| compound | symmetry | case | method | surface energy γ [J m-2] |
|---|---|---|---|---|
| Mg2ZnO3 | P-3m1 | (10-10) surface, 7.8 Å film | PET-MAD-S 1.6 (machine-learned potential) | 2.86 |
| monoclinic WMo2AlN4 (010) surface | Cm | film thickness 4.6 Å | PET-OMAD-S (machine-learned potential) | 1.46 |
| orthorhombic TaWGeSi3 (010) surface | Amm2 | film thickness 6.9 Å | DFT (PBEsol) | 2.30 |
| tetragonal IrRu2NiGe2 (001) surface | P-4m2 | film thickness 6.2 Å | MACE-MPA-0 (machine-learned potential) | 1.46 |